r2SCAN predicts that the (1 1 1) face of Mn-Fe-Co compound MnFeCo2 (P4/mmm) has a work function of 4.7 eV.
r2SCAN predicts that the (10-11) face of yttrium nickel germanide YNi6Ge4 (R-3m) has a work function of 3.5 eV.
PBEsol gives the (3 1 1) face of Au-Ti-Al compound Au2TiAl (Fm-3m) a work function of 4.3 eV.
r2SCAN+rVV10 predicts that a (10-14)-oriented hR24-tungsten triboride surface (R-3m) has a work function of 5.0 eV.
r2SCAN predicts that the (113) surface of ZrZn2Ga (P4/mmm) has a work function of 3.9 eV.
r2SCAN predicts that the (11-21) face of thorium cobalt silicide ThCo3Si2 (P6/mmm) has a work function of 4.0 eV.
r2SCAN+rVV10 predicts that the (0 1 1) face of Sm-Cd-Sn compound Sm2Cd3Sn3 (Pmmm) has a work function of 4.0 eV.
r2SCAN gives the (112) surface of ScCuGa5 (P4/mmm) a work function of 4.3 eV.